| compound | theory | result |
|---|---|---|
| GaAs:Zn ([Zn] = 10^18.5 cm⁻³, growth temperature 520 °C, anion share 0.5) | r2SCAN | log10 of the holes per cm³ 18.50; supersaturation -0.601 eV |
| ZSM-22-type SiGeO4 (TON) with 0 CH2 linkages | The DFT code (rVV10) | refractive index 1.531; static permittivity 4.30; density 2.60 g/cm³ |